[PBEsol] orthorhombic CrVO4 (Cmcm), +2.4% biaxial strain in the (010) plane (remark: not the ground state): hole eff. mass (directional harmonic avg.) = 1.823 m_0, largest on-site spin moment = 2.687 μ_B, energy relative to the unstrained structure = 8.169 meV atom⁻¹, avg. in-plane stress (+ = tension) = 4.949 GPa; vs lab value: unstrained CrVO4 (CrVO4 type, Cmcm): ordered moment 2.1 μB (for Cr, neutron diffraction)
[PBEsol] stannite CdCu2SiTe4 (I-42m), +0.8% uniaxial strain along [110]: a-axis length = 6.123 angstrom, unit-cell edge length c = 11.72 angstrom, ρ = 5.879 g/cm3, average nearest-neighbor distance ⟨d_NN⟩ = 2.584 angstrom, shortest Si–neighbor distance in the first coordination shell = 2.555 angstrom, distance from silicon to the furthest atom in its first coordination sphere = 2.557 angstrom; vs lab value: unstrained CdCu2SiTe4 (tetragonal, I-42m): a = 6.12, c = 11.79 Å, density 5.8811 g/cm³ (calculated from X-ray cell)
[PBE] sphalerite zinc telluride, +1.5% uniaxial strain along [110]: calculated minimum direct energy gap = 1.006 eV; vs lab value: unstrained ZnTe (sphalerite, F-43m): band gap 2.25 eV (at Γ)
[PBE] tetragonal InLa4Pb4Sn (P4/m): formation energy = -0.5 eV atom⁻¹
[PBEsol] cubic CCuGa (F-43m): a-axis length = 5.105 angstrom, ρ = 7.255 g/cm3, average nearest-neighbor distance ⟨d_NN⟩ = 2.210 angstrom
[r2SCAN] YS2VO8 (Aem2): magnetic moment = 0.0 μB/atom
[PET-MAD-S 1.6 (machine-learned potential)] rhombohedral AgF5Li4 (R-3m), +2% biaxial strain in the (0001) plane: V/N = 9 Å^3/atom
[HSE06@PBE] B2 cesium bromide: calculated energy gap = 5.3 eV; vs lab value: band gap 7.3 eV (CsCl type, mostly low-temperature values)
[r2SCAN+D3(BJ)] rhombohedral As4Ga5P (R3m), -1% biaxial strain in the (0001) plane: hole eff. mass (directional harmonic avg.) = 0.127 m_0
[LDA] HgCl (I4/mmm): electron band mass = 0.51 m_0
[PET-MAD-S 1.6 (machine-learned potential)] rhombohedral HgPbSe2 (R-3m) (remark: without LO-TO splitting): maximum zone-center phonon frequency (no LO-TO splitting) = 145 cm⁻¹
[PBE+D3] rhombohedral HgMgSeTe (R3m): hole eff. mass (directional harmonic avg.) = 0.147 m_0
[PBE] cubic In2LiRh (Fm-3m): ρ = 8.114 g/cm3, average nearest-neighbor distance ⟨d_NN⟩ = 2.826 angstrom, a-axis length = 6.526 angstrom, mean bond length between the Rh site and its 8 nearest neighbours = 2.826 angstrom
[PBE] monoclinic GePSe3 (P2_1/c): hole eff. mass (directional harmonic avg.) = 1.018 m_0
[CHGNet 0.3.0 (machine-learned potential)] orthorhombic Cr2F2GeO4 (Pnma) (remark: not the ground state): incompressibility = 80 GPa
[rVV10] orthorhombic AlGa2N3 (Fmm2) (remark: doubtful: it relaxed to a cell whose proportions differ from the given one's by over 8%): V/N = 14 Å^3/atom